First-principles data

Compound, Symmetry, System, Functional, Remark, Result
NbCo5, P-62m, -, r2SCAN, doubtful, atomic volume 11.7 Å³ per atom
TiCoAl2, Cmmm, -, HSE06, -, atomic volume 13.5 Å³ per atom
rhenium diboride, R-3m, "biaxial ε∥ = -1.6%, (10-10) plane", PBEsol, without LO-TO splitting, top zone-centre optical mode 912 cm^-1
LiAuS, Cmme, -, r2SCAN, -, static dielectric constant 9.1
Cd3Se2Te, Pmm2, -, GW (G₀W₀@PBEsol), -, calculated band gap 0.98 eV
CsLiS, R-3m, -, HSE06, -, atomic volume 32.3 Å³ per atom
MoO2I2, C2/c, under an applied pressure of 6 GPa, vdW-DF-cx, -, atomic volume 21.8 Å³ per atom
Cu2In2SnSb, P-4m2, -, r2SCAN, -, calculated band gap 0.00 eV
Nb2Ni, Fmmm, -, HSEsol, without LO-TO splitting, top zone-centre optical mode 238 cm^-1
Zr2CoSi2, Immm, lattice parameters set to Zr2PdSi2 values, HSE06, -, calculated band gap 0.00 eV
aluminum monotelluride, Fm-3m, lattice parameters set to GaTe values, MS2, -, density of electronic states g(E) within roughly 0.2 eV on either side of the Fermi level 0.428 states/eV per atom; Fermi velocity averaged over the Fermi surface 10.11 10⁵ m/s
Sr2CuSi, R3m, -, r2SCAN, -, resistivity ρ at 300 K 38.6 μΩ-cm
CdScGaSe2Te2, C2, -, OFR2, -, formation enthalpy -0.77 eV atom⁻¹
TiIr, Cmmm, -, r2SCAN, -, resistivity ρ at 300 K 28.8 μΩ-cm
silver indium telluride, I-42m, -, PBEsol, -, min. optical phonon freq. at Γ (imag. as negative) 26.40 cm^-1
Mg3ZnO4, Pmmm, -, r2SCANh, -, calculated band gap 4.70 eV
K2LuInO4, P2/m, -, r2SCAN+D3(BJ), -, static dielectric constant 11.4
Tl4I3Cl, Cm, -, r2SCAN+rVV10, -, effective mass of electrons 0.38 m_0
Zr3Cu4Ge2, P-62m, -, r2SCAN+D3(BJ), -, density of electronic states g(E) within roughly 0.2 eV on either side of the Fermi level 0.338 states/eV per atom
Na2GeBr4, Cmmm, -, PBEsol, -, elastic-constant Debye temperature TD 167.4 K
B20 cobalt monosilicide, -, +2.4% strain applied along the [110] axis, HSE12s, -, atomic volume 10.3 Å³ per atom
ZrIrZnIn, F-43m, -, r2SCAN, without LO-TO splitting, top zone-centre optical mode 193 cm^-1
TiHfSb, I4/mmm, -, PET-MAD-S 1.6 (machine-learned potential), -, min. optical phonon freq. at Γ (imag. as negative) 73.62 cm^-1
AgCuZn2, I-4m2, -, PET-OMat-S (machine-learned potential), -, C44 40.24 GPa; Poisson's ratio from the Hill-averaged bulk and shear moduli 0.392